PBEsol gives the (110) surface of B2 CoFe (space group Pm-3m) (15.8 Å film) an average nearest-neighbour interatomic distance of 2.399 angstrom, a vertical distance between the film's topmost and bottommost nuclei of 13.92 angstrom and a shortest interatomic distance of 2.326 angstrom.

MACE-MPA-0 (machine-learned potential) predicts that a neutral Al-on-Ga antisite in GaAlB4N6 (space group P3m1) (48-atom cell, from the pure elements) has a defect formation enthalpy ΔHf of -1.9 eV.

LDA predicts that the HfTiC2 (10-10) surface (space group R-3m) (4.6 Å thin film) has a density of states N(E) averaged over approximately EF ± 0.2 eV of 0.787 states/eV per atom.

PET-OMat-S (machine-learned potential) gives Bi substituting for Pt in SnPtS4 (space group P3m1) (1 in 4) (remark: doubtful: it includes the strain energy of another functional's geometry) a substitution energy of 1.2 eV.